Calculated properties

When the encounter complex for gas-phase conversion of ReCl5 and BH3 into ReHCl4 and BH2Cl by ligand exchange (triplet multiplicity) is calculated with ωB97X-D3(BJ), the interatomic distance R(Re-Cl) for the bond cleaved during the reaction is 2.35 angstrom, the MBO(Re–Cl) for the bond broken during the reaction is 0.82, the interatomic distance R(B-H) for the bond cleaved during the reaction is 1.20 angstrom, the MBO(B–H) for the bond broken during the reaction is 0.95, the Re–H distance (bond formed in the reaction) is 3.29 angstrom and the Mayer bond order (MBO) of the Re–H bond created during the reaction is 0.02.